Calculated properties

When AgK2Sb [Cmcm, #63] is calculated with r2SCAN+rVV10, the theoretical min. direct gap is 1.61 eV. When CMnNU [Pnma, #62] is calculated with r2SCAN+rVV10, the maximum local magnetic moment is 2.40 μ_B, the spontaneous magnetization is 0.00 T, the magnitude of the spin polarization at the Fermi level is 0.0 % and the energy by which FM order is favored over the best competing order is -12 meV per magnetic atom. When Na2O5Te2 [C2/c, #15] is calculated with HSE06 hybrid DFT, the theoretical min. direct gap is 4.02 eV. When Cu3Cd(OH)6Cl2 [R-3m] is calculated with r2SCAN+rVV10, the maximum local magnetic moment is 0.68 μ_B, the spontaneous magnetization is 0.00 T and the energy by which FM order is favored over the best competing order is -29 meV per magnetic atom.